1. C14H26Cl4Hg2N2O4P2S2 in P-1: DFT-HSE06 calculated band-gap energy 3.3 eV
2. IrAsTe4 in P2/m: DFT-HSE06 calculated band-gap energy 0.0 eV
3. potassium beryllium protactinium oxide (K3Be2PaO6) in P-3m1: DFT-HSE06 calculated band-gap energy 4.5 eV
4. Y(SH)3 in P63/m: DFT-HSE06 calculated band-gap energy 3.2 eV
5. RaAcAgS3 in C2/m: r2SCAN+rVV10 calculated band-gap energy 1.6 eV
6. Tl3YbS3 in P21/m: DFT-HSE06 calculated band-gap energy 1.5 eV
7. Ca2(SO3)(SO4) in P-1: DFT-HSE06 calculated band-gap energy 6.4 eV
8. iron scandium neptunium oxide (FeSc2NpO8) in Cmmm: r2SCAN+U calculated band-gap energy 0.9 eV
9. C2H6ClNO4S2 in P21/c: DFT-HSE06 calculated band-gap energy 5.4 eV
10. intermetallic Ba4AuIn2 in I4/mmm: DFT-r2SCAN calculated band-gap energy 0.0 eV
11. ScRhIrSn in I-4m2: DFT-r2SCAN calculated band-gap energy 0.0 eV
12. K3Ca2IrO6 in C2/m: DFT-HSE06 calculated band-gap energy 1.7 eV